Relaxed structures from a DFT study of SiHCl3 adsorbed on Ni/Si-terminated NiSi(111) precovered with 2.6 PF3 per nm²

They can include metastable forms and reference structures, such as a clean host or a free molecule. Learned potentials proposed many of the starting structures, and made any amorphous part.

A slab (Cl3F9HNi42P3Si49), relaxed in rev-vdW-DF2 with the first 51 atoms held:
107
Lattice="12.2077 0 0 -3.6401 9.4845 0 0 0 27.5" pbc="T T F"
Si 10.925 0.632 6
Si 5.643 3.794 6
Si 0.36 6.955 6
Ni 10.224 2.833 6.214
Ni 4.942 5.995 6.214
Ni -0.341 9.156 6.214
Si 5.426 0.475 6.349
Si 0.144 3.637 6.349
Si 7.069 6.798 6.349
Si 1.746 1.488 6.425
Si 8.671 4.65 6.425
Si 3.389 7.811 6.425
Ni 3.874 2.291 6.56
Ni -1.409 5.453 6.56
Ni 5.516 8.614 6.56
Si 8.455 1.331 6.774
Si 3.172 4.492 6.774
Si -2.11 7.654 6.774
Ni 6.365 2.25 7.511
Ni 1.083 5.412 7.511
Ni 8.008 8.573 7.511
Ni -0.119 1.743 7.78
Ni 6.806 4.905 7.78
Ni 1.523 8.066 7.78
Si 9.998 2.662 8.517
Si 4.716 5.824 8.517
Si -0.567 8.985 8.517
Ni 2.372 1.702 8.731
Ni 9.297 4.863 8.731
Ni 4.015 8.025 8.731
Si 6.102 0.357 8.942
Si 4.499 2.505 8.866
Si 0.82 3.518 8.942
Si -0.783 5.667 8.866
Si 7.745 6.68 8.942
Si 6.142 8.828 8.866
Ni 8.229 1.16 9.077
Ni 2.947 4.321 9.077
Ni -2.336 7.483 9.077
Si 0.603 0.2 9.291
Si 7.528 3.361 9.291
Si 2.246 6.522 9.291
Ni 10.721 1.119 10.028
Ni 5.438 4.28 10.028
Ni 0.156 7.441 10.028
Ni 4.236 0.612 10.296
Ni -1.046 3.773 10.296
Ni 5.879 6.934 10.296
Si 2.147 1.531 11.033
Si 9.072 4.692 11.033
Si 3.789 7.854 11.033
Ni 6.72 0.558 11.212
Ni 1.433 3.727 11.229
Ni 8.362 6.883 11.225
Si 8.863 1.368 11.39
Si 5.171 2.375 11.445
Si 3.581 4.536 11.385
Si -0.121 5.551 11.426
Si -1.702 7.701 11.393
Si 6.806 8.698 11.451
Ni 0.382 0.001 11.568
Ni 7.308 3.161 11.562
Ni 2.029 6.326 11.564
Si -0.32 2.218 11.86
Si 6.606 5.381 11.861
Si 1.32 8.545 11.858
Ni 2.867 0.003 12.586
Ni 9.777 3.153 12.574
Ni 4.516 6.322 12.574
Ni 3.276 2.637 12.786
Ni -2.017 5.815 12.803
Ni 4.902 8.971 12.793
Si 6.543 0.363 13.586
Si 1.301 3.5 13.609
Ni 0.462 5.713 13.631
Si 8.178 6.677 13.607
Ni 5.713 2.564 13.666
Ni 7.351 8.88 13.667
Si 0.918 0.062 13.905
Si 7.837 3.243 13.904
Si 4.172 4.411 13.949
Si 2.587 6.406 13.904
Si 9.436 1.246 13.98
Si -1.103 7.575 13.967
Si -1.095 4.204 14.136
Ni -0.538 1.944 14.216
Ni 6.387 5.123 14.205
Ni 1.113 8.27 14.197
Si 4.128 1.086 14.269
Si 5.74 7.425 14.277
P -0.475 1.971 16.321
P 6.314 5.213 16.316
P 1.2 8.316 16.306
Cl -1.893 5.819 16.901
F 0.609 2.864 17.044
F 2.334 9.176 16.994
F -0.191 0.618 17.082
F 6.822 3.953 17.128
F 4.934 5.395 17.067
F 7.128 6.31 17.118
F 1.462 6.961 17.074
F 10.477 2.422 17.176
F -0.017 8.815 17.185
Si -2.172 5.836 18.943
H 8.966 4.881 19.29
Cl -2.691 7.725 19.51
Cl -0.422 5.286 19.836

A slab (Cl3F9HNi42P3Si49), relaxed in rev-vdW-DF2 with the first 51 atoms held:
107
Lattice="12.2077 0 0 -3.6401 9.4845 0 0 0 27.5" pbc="T T F"
Si 10.925 0.632 6
Si 5.643 3.794 6
Si 0.36 6.955 6
Ni 10.224 2.833 6.214
Ni 4.942 5.995 6.214
Ni -0.341 9.156 6.214
Si 5.426 0.475 6.349
Si 0.144 3.637 6.349
Si 7.069 6.798 6.349
Si 1.746 1.488 6.425
Si 8.671 4.65 6.425
Si 3.389 7.811 6.425
Ni 3.874 2.291 6.56
Ni -1.409 5.453 6.56
Ni 5.516 8.614 6.56
Si 8.455 1.331 6.774
Si 3.172 4.492 6.774
Si -2.11 7.654 6.774
Ni 6.365 2.25 7.511
Ni 1.083 5.412 7.511
Ni 8.008 8.573 7.511
Ni -0.119 1.743 7.78
Ni 6.806 4.905 7.78
Ni 1.523 8.066 7.78
Si 9.998 2.662 8.517
Si 4.716 5.824 8.517
Si -0.567 8.985 8.517
Ni 2.372 1.702 8.731
Ni 9.297 4.863 8.731
Ni 4.015 8.025 8.731
Si 6.102 0.357 8.942
Si 4.499 2.505 8.866
Si 0.82 3.518 8.942
Si -0.783 5.667 8.866
Si 7.745 6.68 8.942
Si 6.142 8.828 8.866
Ni 8.229 1.16 9.077
Ni 2.947 4.321 9.077
Ni -2.336 7.483 9.077
Si 0.603 0.2 9.291
Si 7.528 3.361 9.291
Si 2.246 6.522 9.291
Ni 10.721 1.119 10.028
Ni 5.438 4.28 10.028
Ni 0.156 7.441 10.028
Ni 4.236 0.612 10.296
Ni -1.046 3.773 10.296
Ni 5.879 6.934 10.296
Si 2.147 1.531 11.033
Si 9.072 4.692 11.033
Si 3.789 7.854 11.033
Ni 6.719 0.559 11.225
Ni 1.437 3.719 11.212
Ni 8.358 6.888 11.23
Si 8.863 1.378 11.393
Si 3.58 4.529 11.39
Si -0.111 5.536 11.445
Si -1.701 7.698 11.385
Si 6.804 8.713 11.426
Si 5.164 2.375 11.451
Ni 0.386 0.003 11.564
Ni 7.307 3.162 11.568
Ni 2.025 6.322 11.562
Si -0.323 2.222 11.858
Si 6.605 5.379 11.86
Si 1.323 8.543 11.861
Ni 2.873 -0.001 12.573
Ni 9.793 3.164 12.586
Ni 4.494 6.314 12.574
Ni 3.259 2.648 12.793
Ni -2.007 5.798 12.786
Ni 4.908 8.976 12.803
Si 6.535 0.353 13.608
Si 1.26 3.523 13.586
Si 8.227 6.661 13.609
Ni 7.387 8.873 13.63
Ni 5.709 2.556 13.666
Ni 0.43 5.725 13.666
Si 0.944 0.082 13.904
Si 7.843 3.223 13.905
Si 2.554 6.404 13.904
Si -1.11 7.572 13.949
Si 9.462 1.251 13.967
Si 4.154 4.407 13.98
Si 5.831 7.364 14.136
Ni -0.53 1.946 14.197
Ni 6.387 5.104 14.217
Ni 1.105 8.284 14.205
Si 4.098 1.101 14.276
Si -1.155 4.247 14.27
P -0.445 1.992 16.306
P 6.449 5.128 16.322
P 1.034 8.375 16.316
Cl 5.034 8.969 16.903
F 0.685 2.856 16.995
F 7.536 6.017 17.046
F -0.181 0.638 17.075
F 6.729 3.773 17.081
F 1.548 7.116 17.128
F -0.346 8.551 17.069
F 1.844 9.474 17.117
F 10.543 2.489 17.183
F 5.195 5.582 17.177
Si 4.741 8.976 18.943
H 3.657 8.033 19.278
Cl 7.882 1.383 19.519
Cl 6.477 8.396 19.845

A slab (Cl3F9HNi42P3Si49), relaxed in rev-vdW-DF2 with the first 51 atoms held:
107
Lattice="12.2077 0 0 -3.6401 9.4845 0 0 0 27.5" pbc="T T F"
Si 10.925 0.632 6
Si 5.643 3.794 6
Si 0.36 6.955 6
Ni 10.224 2.833 6.214
Ni 4.942 5.995 6.214
Ni -0.341 9.156 6.214
Si 5.426 0.475 6.349
Si 0.144 3.637 6.349
Si 7.069 6.798 6.349
Si 1.746 1.488 6.425
Si 8.671 4.65 6.425
Si 3.389 7.811 6.425
Ni 3.874 2.291 6.56
Ni -1.409 5.453 6.56
Ni 5.516 8.614 6.56
Si 8.455 1.331 6.774
Si 3.172 4.492 6.774
Si -2.11 7.654 6.774
Ni 6.365 2.25 7.511
Ni 1.083 5.412 7.511
Ni 8.008 8.573 7.511
Ni -0.119 1.743 7.78
Ni 6.806 4.905 7.78
Ni 1.523 8.066 7.78
Si 9.998 2.662 8.517
Si 4.716 5.824 8.517
Si -0.567 8.985 8.517
Ni 2.372 1.702 8.731
Ni 9.297 4.863 8.731
Ni 4.015 8.025 8.731
Si 6.102 0.357 8.942
Si 4.499 2.505 8.866
Si 0.82 3.518 8.942
Si -0.783 5.667 8.866
Si 7.745 6.68 8.942
Si 6.142 8.828 8.866
Ni 8.229 1.16 9.077
Ni 2.947 4.321 9.077
Ni -2.336 7.483 9.077
Si 0.603 0.2 9.291
Si 7.528 3.361 9.291
Si 2.246 6.522 9.291
Ni 10.721 1.119 10.028
Ni 5.438 4.28 10.028
Ni 0.156 7.441 10.028
Ni 4.236 0.612 10.296
Ni -1.046 3.773 10.296
Ni 5.879 6.934 10.296
Si 2.147 1.531 11.033
Si 9.072 4.692 11.033
Si 3.789 7.854 11.033
Ni 6.719 0.56 11.223
Ni 1.437 3.721 11.21
Ni 8.359 6.886 11.223
Si 8.864 1.377 11.395
Si 5.164 2.377 11.448
Si 3.581 4.533 11.389
Si -0.114 5.537 11.445
Si -1.702 7.699 11.386
Si 6.805 8.708 11.435
Ni 0.384 0.002 11.565
Ni 7.307 3.163 11.567
Ni 2.025 6.323 11.563
Si -0.322 2.222 11.858
Si 6.603 5.381 11.859
Si 1.321 8.543 11.859
Ni 2.868 0.001 12.577
Ni 9.792 3.163 12.584
Ni 4.498 6.318 12.578
Ni 3.26 2.651 12.792
Ni -2.014 5.805 12.788
Ni 4.907 8.977 12.803
Si 6.538 0.355 13.605
Si 1.261 3.529 13.581
Si 8.21 6.671 13.601
Ni 7.375 8.881 13.645
Ni 5.711 2.559 13.663
Ni 0.43 5.729 13.664
Si 0.933 0.081 13.903
Si 7.845 3.226 13.905
Si 2.556 6.408 13.905
Si 9.459 1.253 13.978
Si 4.156 4.41 13.976
Si -1.117 7.575 13.956
Ni -0.529 1.955 14.198
Ni 6.387 5.108 14.208
Si 5.807 7.381 14.181
Ni 1.101 8.285 14.199
Si 4.106 1.101 14.266
Si -1.158 4.252 14.26
P -0.404 2.044 16.303
P 6.443 5.131 16.316
P 1.054 8.378 16.308
F 0.722 2.943 16.953
F 7.521 6.026 17.045
F -0.098 0.714 17.094
F 6.742 3.775 17.071
F 1.506 7.099 17.117
F -0.298 8.644 17.083
Cl 5.232 9.015 17.116
F 1.945 9.44 17.075
F 10.591 2.542 17.19
F 5.183 5.562 17.166
H 7.486 1.414 18.832
Si 8.301 0.193 18.982
Cl 3.584 8.206 19.899
Cl 9.975 0.597 20.078

A slab (Cl3F9HNi42P3Si49), relaxed in rev-vdW-DF2 with the first 51 atoms held:
107
Lattice="12.2077 0 0 -3.6401 9.4845 0 0 0 27.5" pbc="T T F"
Si 10.925 0.632 6
Si 5.643 3.794 6
Si 0.36 6.955 6
Ni 10.224 2.833 6.214
Ni 4.942 5.995 6.214
Ni -0.341 9.156 6.214
Si 5.426 0.475 6.349
Si 0.144 3.637 6.349
Si 7.069 6.798 6.349
Si 1.746 1.488 6.425
Si 8.671 4.65 6.425
Si 3.389 7.811 6.425
Ni 3.874 2.291 6.56
Ni -1.409 5.453 6.56
Ni 5.516 8.614 6.56
Si 8.455 1.331 6.774
Si 3.172 4.492 6.774
Si -2.11 7.654 6.774
Ni 6.365 2.25 7.511
Ni 1.083 5.412 7.511
Ni 8.008 8.573 7.511
Ni -0.119 1.743 7.78
Ni 6.806 4.905 7.78
Ni 1.523 8.066 7.78
Si 9.998 2.662 8.517
Si 4.716 5.824 8.517
Si -0.567 8.985 8.517
Ni 2.372 1.702 8.731
Ni 9.297 4.863 8.731
Ni 4.015 8.025 8.731
Si 6.102 0.357 8.942
Si 4.499 2.505 8.866
Si 0.82 3.518 8.942
Si -0.783 5.667 8.866
Si 7.745 6.68 8.942
Si 6.142 8.828 8.866
Ni 8.229 1.16 9.077
Ni 2.947 4.321 9.077
Ni -2.336 7.483 9.077
Si 0.603 0.2 9.291
Si 7.528 3.361 9.291
Si 2.246 6.522 9.291
Ni 10.721 1.119 10.028
Ni 5.438 4.28 10.028
Ni 0.156 7.441 10.028
Ni 4.236 0.612 10.296
Ni -1.046 3.773 10.296
Ni 5.879 6.934 10.296
Si 2.147 1.531 11.033
Si 9.072 4.692 11.033
Si 3.789 7.854 11.033
Ni 6.719 0.558 11.211
Ni 1.434 3.726 11.227
Ni 8.362 6.883 11.224
Si 8.862 1.369 11.389
Si 5.17 2.375 11.445
Si 3.581 4.537 11.386
Si -0.121 5.549 11.43
Si -1.702 7.702 11.395
Si 6.806 8.699 11.449
Ni 0.382 0.001 11.568
Ni 7.308 3.161 11.563
Ni 2.028 6.326 11.564
Si -0.321 2.219 11.858
Si 6.605 5.382 11.86
Si 1.32 8.545 11.858
Ni 2.868 0.003 12.586
Ni 9.778 3.154 12.574
Ni 4.513 6.323 12.576
Ni 3.272 2.64 12.787
Ni -2.018 5.817 12.804
Ni 4.902 8.971 12.793
Si 6.542 0.365 13.583
Si 1.293 3.504 13.606
Ni 0.456 5.716 13.636
Si 8.18 6.678 13.608
Ni 5.712 2.565 13.664
Ni 7.354 8.882 13.664
Si 0.92 0.067 13.907
Si 7.838 3.245 13.905
Si 2.581 6.404 13.902
Si 9.435 1.247 13.975
Si 4.17 4.411 13.952
Si -1.104 7.577 13.973
Ni -0.541 1.947 14.209
Si -1.106 4.213 14.154
Ni 6.385 5.122 14.203
Ni 1.115 8.273 14.199
Si 4.125 1.09 14.27
Si 5.75 7.422 14.27
P -0.514 1.98 16.314
P 6.317 5.2 16.315
P 1.233 8.341 16.304
Cl -1.771 5.854 17.002
F 2.368 9.219 16.967
F -0.228 0.629 17.078
F 10.42 2.418 17.143
F 0.55 2.882 17.058
F 6.744 3.905 17.113
F 4.953 5.466 17.07
F 7.202 6.242 17.108
F 1.521 6.997 17.087
F 0.026 8.836 17.203
Si -1.944 6.12 19.037
Cl -2.827 7.922 19.397
H -0.595 6.088 19.633
Cl 9.124 4.609 19.802
